Calculated properties

[r²SCAN+SOC] BiNiF6 (R-3): electronic density of states near the Fermi level (within about 0.4 eV) = 0.383 states/eV per atom, largest on-site spin moment = 1.482 Bohr magnetons, magnitude of the largest atomic orbital magnetic moment = 0.078 Bohr magnetons
[r²SCAN+SOC] MgPd7Sb2As2 (C2/m), neutral B interstitial, 48-atom cell, from the pure elements (remark: doubtful: it includes the strain energy of another functional's geometry): E_f = 0.64 eV
[HSE06 hybrid DFT] Na3MoCl6 (P-31c): calculated largest energy gap near the Fermi level = 3.740 eV, calculated energy of the lowest unoccupied state relative to the highest occupied state = 3.740 eV, largest on-site spin moment = 2.315 Bohr magnetons
[r2SCAN meta-GGA] NiNbO4 (I41md): electron band mass = 3.55 m₀
[r2SCAN meta-GGA] SnSi5 (Cmc21): a = 3.947 angstrom, lattice constant b = 11.20 angstrom, unit-cell parameter c = 12.87 angstrom
[DFT-LDA] TiMo7 (P2/m), neutral point defect V_Mo (site 1 of 4), supercell size: 32 atoms, chemical potential limit: Mo-rich (remark: doubtful: it includes the strain energy of another functional's geometry): E_f = 4.06 eV
[PET-OMat-S (machine-learned potential)] Ni8InSn2 (Immm): compression modulus = 145 GPa
[r2SCAN meta-GGA] Ti6Co5Cu (Immm), point defect Ga_Co (site 2 of 3), 1/10 substitution: energy of substitution = 0.06 eV
[vdW-DF3-opt1] Ti2Nb2C3N (R-3m): electronic density of states near the Fermi level (within about 0.4 eV) = 0.348 states/eV per atom
[HSE06 hybrid DFT] SrRh2O6 (P-31m), point defect Pt_Rh, 1/6 substitution: electronic density of states near the Fermi level (within about 0.4 eV) = 0.133 states/eV per atom, spin polarisation in the vicinity of the Fermi level = -99.99 %, cell spin magnetic moment = 11 Bohr magnetons, largest on-site spin moment = 0.968 Bohr magnetons
[DFT (PBEsol)] NaBeAs (P63/mmc), neutral point defect As_i, 54-atom cell, chemical potentials of the pure elements: E_f = 1.49 eV
[HSE12s] Au3Ag2In (P-6m2): electronic density of states near the Fermi level (within about 0.2 eV) = 0.264 states/eV per atom
[HSE06 hybrid DFT] (001) Lu2Te3 surface (Fddd), film 6.3 angstroms in thickness: calculated band gap = 1.88 eV
[r2SCAN meta-GGA] ScNi2 (Fd-3m), point defect Zn_Ni, with 25% zinc: a = 6.967 angstrom, average bond length at the dopant site (6 nearest neighbors) = 2.430 angstrom, atomic volume change ΔΩ/Ω_0 = 5.206 %
[r²SCAN+D3(BJ)-ATM] AgAlSnSe4 (I-4), point defect I_Se, 1/20 substitution: cell spin magnetic moment = 1 Bohr magnetons, largest on-site spin moment = 0.193 Bohr magnetons
[SevenNet-0 (machine-learned potential)] ScFe4Si2 (P42/mnm), neutral point defect V_Si, 28-atom cell, chemical potentials of the pure elements: E_f = 2.66 eV